DFT results

LDA predicts that Rb₃TeF (Pm3̄m) (biaxial ε_∥ = +2%, (001) plane) has an atomic volume of 32 Å³/atom.

HISS+SOC gives BaPtSn₃ (I4mm) a near-Fermi-level density of states (DOS, window half-width ≈ 0.2 eV) of 0.260 states/eV per atom.

HSE06 gives CaZrGeO₅ (C2/c) (biaxial ε_∥ = +1.6%, (001) plane) a calculated band gap E_g of 5.6 eV.

r2SCAN predicts that beta-MoGe₂ ([100] axis strained uniaxially by -3.6%) has a near-Fermi-level density of states (DOS, window half-width ≈ 0.2 eV) of 0.218 states/eV per atom, an average Fermi velocity of 4.097 10⁵ m/s, an energy difference ΔE with respect to the unstrained lattice of 19.05 meV/atom and a uniaxial stress σ (positive in tension) of -11.23 GPa.